First-principles data

Within r2SCAN, MgAgIn [P$\bar{6}$m2] is found to have a nearest-neighbour Ag–In distance of 2.74 Å and a nearest-neighbour Mg–Ag distance of 3.17 Å.
Within r2SCAN, Heusler LiNi$_2$Ge is found to have a nearest-neighbour Li–Ni distance of 2.43 Å and a nearest-neighbour Ni–Ge distance of 2.43 Å.
Sc$_2$Co$_2$Si [C2/c] was studied in r2SCAN, where its NN Co–Co separation equals 2.26 Å, its nearest-neighbour Co–Si distance equals 2.35 Å and its nearest-neighbour Sc–Co distance equals 2.67 Å.
YBC [C2/m] was studied in r2SCAN, where its nearest-neighbour B–C distance equals 1.43 Å and its nearest-neighbour Y–C distance equals 2.39 Å.
FrK$_2$Cu$_3$P$_2$ [R$\bar{3}$m] was studied in r²SCAN+rVV10, where its nearest-neighbour Cu–P distance equals 2.23 Å, its nearest-neighbour K–P distance equals 3.34 Å and its nearest-neighbour Fr–K distance equals 3.68 Å.
Within r2SCAN, KIrIn$_3$ [Pm$\bar{3}$m] is found to have a nearest-neighbour Ir–In distance of 2.60 Å and a nearest-neighbour K–In distance of 3.68 Å.
Within r2SCAN, MnPd$_5$In$_2$ [Fmmm] is found to have a nearest-neighbour Pd–In distance of 2.76 Å, a nearest-neighbour Mn–Pd distance of 2.78 Å and a NN Pd–Pd separation of 2.78 Å.
Rb$_3$Na$_4$Au$_4$ [Immm] was studied in r2SCAN, where its NN Au–Au separation equals 2.91 Å, its nearest-neighbour Na–Au distance equals 3.08 Å and its nearest-neighbour Rb–Au distance equals 3.49 Å.